Computed values

Sc3YB8 (space group P6/mmm); DFT-LDA (remark: doubtful: it includes the strain energy of another functional's geometry); energy of mixing ΔE_mix (reference states: ScB2 and YB2, both in space group P6/mmm): 25.05 meV/atom
ScYB4 (space group Immm); revPBE (remark: doubtful: it includes the strain energy of another functional's geometry); energy of mixing ΔE_mix (reference states: ScB2 and YB2, both in space group P6/mmm): 34.91 meV/atom